Formula & System & Functional & Remark & Result \\
\hline
amorphous In-Zn oxide (In:Zn = 2:1) & In atom (bonded to 5 O; 2.98 Å from the defect) at interstitial H (charge -1; as H on metal; nearest metals In at 1.9 Å, In at 2.0 Å, In at 2.2 Å, In at 3.0 Å and Zn at 3.3 Å) & LAK on r2SCAN geometries & such values missed their lab check, which had only other elements; a learned potential made the glass; usually not the lowest form at this charge; includes a lasting rearrangement of the glass & ¹¹⁵In NMR quadrupolar coupling parameter C_Q 318 MHz \\
amorphous In-Ga-Zn oxide (In:Ga:Zn = 2:1:1) & In atom (bonded to 6 O at 2.08 to 2.28 Å), defect-free, quenched sample 8 & LAK on r2SCAN geometries & such values missed their lab check, which had only other elements; a learned potential made the glass & ¹¹⁵In NMR quadrupolar coupling parameter C_Q 104 MHz \\
amorphous In-Ga mixed oxide with a molar In-to-Ga ratio of 1:1 & In atom (bonded to 5 O; 3.76 Å from the defect) at an O vacancy holding one H (charge -1; as H on metal; the missing O was bonded to 1 In and 3 Ga; nearest metals In at 1.5 Å, Ga at 1.7 Å, Ga at 2.1 Å, Ga at 2.7 Å and Ga at 3.0 Å) & r²SCAN & such values missed their lab check, which had only other elements; a learned potential made the glass; metals trap two of the electrons, and in HSE06 such forms are almost never as stable as charge +1; includes a lasting rearrangement of the glass & ¹¹⁵In NMR quadrupolar coupling parameter C_Q -105 MHz; η (EFG) 0.83 \\
amorphous In-Zn oxide (In:Zn = 1:2) & In atom (with a share of the trapped electrons; neighbours O at 2.13, 2.15, 2.31 and 2.49 Å; nearest metal Zn at 2.71 Å; 1.71 Å from the defect) at an O vacancy with one H 3.9 Å away (charge -1; as H on metal; the missing O was bonded to 1 In and 3 Zn; the metals nearest to the vacant site are In at 1.7 Å, Zn at 1.8 Å, In at 2.4 Å, In at 2.5 Å and Zn at 3.2 Å) & LAK on r2SCAN geometries & such values missed their lab check, which had only other elements; a learned potential made the glass; it may ionize in a larger cell; metals trap two of the electrons, and in HSE06 such forms are almost never as stable as charge +1; includes a lasting rearrangement of the glass; the sign means little, as η is near 1 & ¹¹⁵In NMR quadrupolar coupling parameter C_Q -259 MHz; η (EFG) 0.87 \\
In-Ga-Zn oxide (amorphous, 3:2:1 metal atomic ratio) & In atom (bonded to 5 O; 3.12 Å from the defect) at interstitial H (charge +1; as a hydroxyl; nearest metals Zn at 2.4 Å, Ga at 2.5 Å, Zn at 2.5 Å, In at 2.9 Å and In at 3.1 Å) & LAK on r2SCAN geometries & such values missed their lab check, which had only other elements; a learned potential made the glass & ¹¹⁵In NMR quadrupolar coupling parameter C_Q 145 MHz \\
amorphous In-Ga mixed oxide with a molar In-to-Ga ratio of 2:1 & In atom (bonded to 5 O and 1 H; to 5 O without the defect; 2.08 Å from the defect) at an O vacancy holding one H (charge +1; as H on metal; the missing O was bonded to 2 In and 1 Ga; nearest metals Ga at 1.9 Å, In at 2.1 Å, In at 2.7 Å, In at 3.3 Å and In at 3.5 Å) & HSE06 on r2SCAN geometries & such values missed their lab check, which had only other elements; a learned potential made the glass; the sign means little, as η is near 1 & ¹¹⁵In NMR quadrupolar coupling parameter C_Q 313 MHz \\
amorphous In-Ga-Zn oxide (In:Ga:Zn = 2:1:3) & In atom (bonded to 5 O; 2.61 Å from the defect) at an O vacancy with two H 3.6 and 3.9 Å away (charge +2; as one H on metal and a hydroxyl; the missing O was bonded to 1 In and 3 Zn; the metals nearest to the vacant site are Zn at 1.7 Å, Zn at 2.2 Å, Zn at 2.2 Å, In at 2.5 Å and Zn at 3.0 Å) & r²SCAN & such values missed their lab check, which had only other elements; a learned potential made the glass & ¹¹⁵In NMR quadrupolar coupling parameter C_Q -220 MHz; η (EFG) 0.56 \\
In-Ga-Zn oxide (amorphous, 4:1:1 metal atomic ratio) & In atom (bonded to 5 O and 1 H; to 5 O without the defect; 1.95 Å from the defect) at an O vacancy with one H 2.6 Å away (charge -1; as H on metal; the missing O was bonded to 3 In and 1 Zn; the metals nearest to the vacant site are Ga at 1.7 Å, In at 1.7 Å, In at 2.5 Å, In at 2.9 Å and Zn at 3.2 Å) & LAK on r2SCAN geometries & such values missed their lab check, which had only other elements; a learned potential made the glass; metals trap two of the electrons, and in HSE06 such forms are almost never as stable as charge +1 & ¹¹⁵In NMR quadrupolar coupling parameter C_Q 191 MHz \\
amorphous In-Ga mixed oxide with a molar In-to-Ga ratio of 1:2 & In atom (neighbours O at 2.10, 2.10, 2.14 and 2.16 Å; H at 1.86 Å; nearest metal In at 3.10 Å; 1.86 Å from the defect) at interstitial H (charge -1; as H on metal; nearest metals In at 1.9 Å, In at 2.0 Å, Ga at 3.2 Å, Ga at 3.2 Å and In at 3.5 Å) & HSE06 on r2SCAN geometries & such values missed their lab check, which had only other elements; a learned potential made the glass; usually not the lowest form at this charge; includes a lasting rearrangement of the glass & ¹¹⁵In NMR quadrupolar coupling parameter C_Q -223 MHz; η (EFG) 0.61 \\
amorphous In-Ga-Zn oxide (In:Ga:Zn = 2:3:1) & In atom (bonded to 6 O at 2.11 to 2.24 Å), defect-free, quenched sample 6 & LAK on r2SCAN geometries & such values missed their lab check, which had only other elements; a learned potential made the glass & ¹¹⁵In NMR quadrupolar coupling parameter C_Q -114 MHz \\
amorphous In-Zn oxide (In:Zn = 5:1) & In atom (bonded to 6 O at 2.11 to 2.40 Å), defect-free, quenched sample 5 & r2SCAN with semicore states & such values missed their lab check, which had only other elements; a learned potential made the glass & ¹¹⁵In NMR quadrupolar coupling parameter C_Q 236 MHz \\
amorphous In-Ga-Zn oxide (In:Ga:Zn = 5:1:3) & In atom (bonded to 6 O; 2.62 Å from the defect) at interstitial H (charge -1; as a hydroxyl; nearest metals Zn at 2.6 Å, In at 2.6 Å, Ga at 2.6 Å, Zn at 2.6 Å and Ga at 2.7 Å) & HSE06 on r2SCAN geometries & such values missed their lab check, which had only other elements; a learned potential made the glass; it may ionize in a larger cell; metals trap two of the electrons, and in HSE06 such forms are almost never as stable as charge +1; includes a lasting rearrangement of the glass & ¹¹⁵In NMR quadrupolar coupling parameter C_Q 169 MHz \\
In-Ga-Zn oxide (amorphous, 3:1:1 metal atomic ratio) & In atom (with a share of the trapped electrons; neighbours O at 2.05, 2.06, 2.18 and 2.39 Å; nearest metal Ga at 2.66 Å; 1.82 Å from the defect) at an O vacancy holding one H (charge -1; as H on metal; the missing O was bonded to 3 In and 1 Ga; nearest metals Ga at 1.6 Å, In at 1.8 Å, In at 2.3 Å, In at 2.7 Å and In at 3.4 Å) & r²SCAN & such values missed their lab check, which had only other elements; a learned potential made the glass; metals trap two of the electrons, and in HSE06 such forms are almost never as stable as charge +1 & ¹¹⁵In NMR quadrupolar coupling parameter C_Q -232 MHz; η (EFG) 0.79 \\
In-Ga-Zn oxide (amorphous, 10:1:1 metal atomic ratio) & In atom (bonded to 5 O; to 6 O without the defect; 3.66 Å from the defect) at interstitial H (charge -1; as H on metal; nearest metals In at 1.8 Å, In at 2.8 Å, Zn at 2.9 Å, Ga at 3.2 Å and In at 3.2 Å) & HSE06 on r2SCAN geometries & such values missed their lab check, which had only other elements; a learned potential made the glass; usually not the lowest form at this charge; includes a lasting rearrangement of the glass & ¹¹⁵In NMR quadrupolar coupling parameter C_Q -230 MHz \\
amorphous In-Ga mixed oxide with a molar In-to-Ga ratio of 1:5 & In atom (bonded to 4 O; to 5 O without the defect; 3.70 Å from the defect) at an O vacancy with two H 4.0 and 5.8 Å away (charge +2; as one H on metal and a hydroxyl; the missing O was bonded to 3 Ga; the metals nearest to the vacant site are Ga at 2.1 Å, Ga at 2.2 Å, Ga at 2.6 Å, Ga at 2.8 Å and Ga at 3.0 Å) & HSE06 on r2SCAN geometries & such values missed their lab check, which had only other elements; a learned potential made the glass; includes a lasting rearrangement of the glass & ¹¹⁵In NMR quadrupolar coupling parameter C_Q 204 MHz \\
amorphous In-Ga mixed oxide with a molar In-to-Ga ratio of 3:1 & In atom (with a share of the trapped electrons; neighbours O at 2.09, 2.15, 2.16 and 2.27 Å; nearest metal In at 2.87 Å; 1.8 Å from the defect) at an O vacancy (charge 0; the missing O was bonded to 3 In and 1 Ga; nearest metals In at 1.8 Å, In at 2.0 Å, Ga at 2.1 Å, In at 2.7 Å and Ga at 3.7 Å) & LAK on r2SCAN geometries & such values missed their lab check, which had only other elements; a learned potential made the glass; it may ionize in a larger cell & ¹¹⁵In NMR quadrupolar coupling parameter C_Q 162 MHz; η (EFG) 0.85 \\